(2×1)-reconstructed Ge(100) with one Cl on every dimer atom after Cl→F exchange of 3.1 per nm², removal of one surface atom as GeF2(g), periodic surface cell, 1.28 nm² in area; RPBE//r2SCAN+rVV10 (remark: not checked against measurements; an upper bound); removal energy (at the easiest site found, with any ligands taken from the surface): 1.80 eV